Computed values

[HSE06] monoclinic ZrO2 in P21/c, Nb on Zr's site next to a vacancy of O, charge 0, spin 1/2, on the O site with 4 Zr at a mean 2.21 Å, about C1 symmetry, nucleus: Zr with 6 O at 2.07 to 2.22 Å, 3.39 Å from the atom with the most spin (remark: hardly checked against measurements for such a metal; the isotropic part lacks core polarization): axial ⁹¹Zr hyperfine coupling b (A∥ = a + 2b) = 1.72 MHz
[HSE06] ordered Hf0.5Zr0.5O2 in Pc, N_{O}-Si_{Hf} pair, polar orthorhombic phase, Hf and Zr in alternate (001) planes, charge 0, spin 1/2, on the O site with 2 Hf and 1 Zr at a mean 2.11 Å, about C1 symmetry, nucleus: Zr with 6 O at 2.11 to 2.31 Å and 1 N at 2.32 Å, 2.32 Å from the atom with the most spin (remark: this charge is never the stable one; the isotropic part lacks core polarization): axial ⁹¹Zr hyperfine coupling b (A∥ = a + 2b) = 0.49 MHz
[HSE06] ferroelectric orthorhombic HfO2, Zr_{Hf}-Zr_{Hf} pair, charge -1, spin 1/2, about C1 symmetry, nucleus: Zr with 7 O at 2.08 to 2.27 Å, part of the defect and with the most spin (remark: hardly checked against measurements for such a metal; the electron may be partly the host's own; the orbital term is left out, and may be large; the isotropic part lacks core polarization): axial ⁹¹Zr hyperfine coupling b (A∥ = a + 2b) = -12.5 MHz